| crystal | system | functional | remark | result |
|---|---|---|---|---|
| glassy InGaZnO4 | Ga atom (bonded to 4 O at 1.83 to 1.87 Å), defect-free quenched configuration #2 | HSE06 on r²SCAN geometries | such values missed their lab check; a learned potential made the glass | gallium-71 quadrupolar coupling C_Q -16.1 MHz |
| gas-phase dissociative ionization e⁻ + SiI(NMe2)3 → Si(NMe2)3⁺ + I + 2 e⁻ | - | B2GP-PLYP-D3(BJ)//ωB97X-D3(BJ) | not checked against measurements | reaction threshold energy from thermochemistry at 0 K 8.41 eV |
| w-aluminum nitride | hydrogen–vacancy defect pair (H(i)–V(N)), charge +1, spin 1/2, about C1 symmetry, nucleus: Al with 1 H at 1.76 Å and 3 N at 1.84 to 1.88 Å, 3.37 Å from the atom with the most spin | DD-PBE0 on HSE06 geometries | this charge is never the stable one | ²⁷Al nuclear quadrupole coupling constant (NQCC) 16.9 MHz; spin-up minus spin-down electron count in the atom's Voronoi cell 0.013 electrons |
| a 5-atom Cu cluster on bare ZrN(100) | unreacted with the surface | r²SCAN+rVV10 | this method missed its lab check; the flat form isn't level | energy of the heaped or upright form less the flat-lying form -0.21 eV |
| gas-phase reaction Hf(CH3O)(MeCp)2(CH3) → Hf(HCHO)(MeCp)2 + CH4 | - | rev-vdW-DF2//PBE0-D3(BJ) | not checked against measurements | enthalpy change for the reaction at 298 K 92.3 kJ mol⁻¹ |
| thermal ALD of Ni2Si on Ni-terminated δ-Ni2Si(100) (axes b < a < c) from NiCp(NO), then SiH3Cl | doses: 10 Pa for 2 s then 100 Pa for 10 s, with 5 s purges | a mean-field microkinetic model on r²SCAN+rVV10//rev-vdW-DF2 (worse than guessing on published processes) | this model missed its lab check; the precursor already loosens a ligand as it lands; the model has no sink for the precursor's carbon, so any that stays limits growth; some by-products' volatility is assumed; saturation is unsure, as dense layers rebuild the surface; no growth of Ni2Si, with solid C favoured; that may be false, as this functional puts deposition too far uphill; not yet steady; a gap in growth may be false, as a full layer can jam in the model | net Ni GPC at 200 °C 0.0053 atoms/nm²; net Si GPC at 200 °C 0.00 atoms/nm² |
| monoclinic P21/c Hf0.5Zr0.5O2 doped with 6.25% Ce on the cation sites | coherent with the (111) plane of the polar phase at +3% biaxial strain, in its own most stable orientation, one SQS supercell (Hf15Zr15Ce2O64) | r²SCAN+rVV10 | - | mean Bader charge on Ce atoms 2.41 e; mean Bader charge on Hf atoms 2.72 e; mean Bader charge on Zr atoms 2.68 e; mean Bader charge on O atoms -1.34 e |
| process e⁻ + C6F12O → CF3CFC(O)CF2CF3 + CF3⁻ (dissociative attachment, gas phase) | parent molecule: perfluoro(2-methyl-3-pentanone) | ωB97M-V//ωB97X-D3(BJ) | not checked against measurements | reaction threshold energy from thermochemistry at 0 K 1.59 eV |